First-principles data

- Nb5S4 (I4/m): r²SCAN bulk modulus K 143 GPa
- BiOI on BiTeCl: HSE06 with r2SCAN's spin-orbit shift calculated band gap of BiTeCl 1.54 eV, calculated band gap of BiOI 2.01 eV
- fcc Au(100) on top of orthorhombic TlF3(010): r2SCAN+rVV10 with HSE06 band edges (remark: this method failed a lab check: a barrier's change between two metals on one substrate) barrier height Φ_Bn -0.578 eV, barrier height Φ_Bp 3.82 eV
- cubic ZrB12(110)/rock-salt MgO(100) interface: r2SCAN+rVV10 (remark: this method failed a lab check: work of separation) interfacial work of separation 1.06 J m-2
- In0.25Ga0.75As0.75Sb0.25/Al0.5625Ga0.4375As0.375Sb0.625 heterostructure, coherently strained to (001)-oriented InP: HSE06 with spin–orbit coupling barrier height for electrons going from In0.25Ga0.75As0.75Sb0.25 to Al0.5625Ga0.4375As0.375Sb0.625 0.817 eV, barrier height for holes going from In0.25Ga0.75As0.75Sb0.25 to Al0.5625Ga0.4375As0.375Sb0.625 0.0185 eV, calculated band gap of In0.25Ga0.75As0.75Sb0.25 0.534 eV, calculated band gap of Al0.5625Ga0.4375As0.375Sb0.625 1.37 eV
- Co(0001) on YVO4(100) (zircon structure): r2SCAN+rVV10 interfacial spacing d 1.73 Å
- WC-type MoP(10-10) on top of tetragonal SnO2(110), fit 3: r2SCAN+rVV10 with HSE06 band edges (remark: this method failed a lab check: a barrier's change between two metals on one substrate) barrier height Φ_Bn -0.296 eV, barrier height Φ_Bp 3.15 eV
- film of Sc3Si5 on GaP(110): r2SCAN with HSE06 band edges (remark: this method failed a lab check: a barrier's change between two contacts on one III–V crystal; this method failed a lab check: a barrier's change between two nitrides or other such compounds on Si or Ge) barrier height Φ_Bn 0.985 eV, barrier height Φ_Bp 1.25 eV